CoIrNiV in Pmmm, No. 47 was studied in GGA-PBEsol, where its volumetric mass density equals 12.77 g/cm³, its mean NN distance equals 2.538 Å, its lattice constant a equals 3.547 Å, its lattice parameter b equals 3.630 Å, its lattice parameter c equals 3.644 Å and its average distance from the Ir site to its 12 nearest neighbors equals 2.551 Å.